We ran r2SCAN on Y2CuGe3 (Pmm2) and found that its ε$_{2}$^inter(0.5 eV) is 25, its ε$_{2}$^inter(0.75 eV) is 21, its ε$_{2}$^inter(1 eV) is 24, its ε$_{2}$^inter(1.25 eV) is 32, its ε$_{2}$^inter(1.5 eV) is 23 and its ε$_{2}$^inter(2 eV) is 22.